beta-Li$_{3}$VF$_{6}$ by r2SCAN+U shifted to the HSE06 gap -> refractive index for 589 nm light polarised at an angle of 28° to the a-axis 1.44, refractive index n$_{b}$ at 589 nm 1.47, RI at 589 nm (34° from the c axis) 1.48
orthorhombic Ca$_{3}$Fe$_{2}$N$_{4}$ (Imm2) by r2SCAN shifted to the HSE06 gap -> RI at 589 nm (along a) 2.50, refractive index n$_{b}$ at 589 nm 3.41, c-axis refractive index at 589 nm 2.67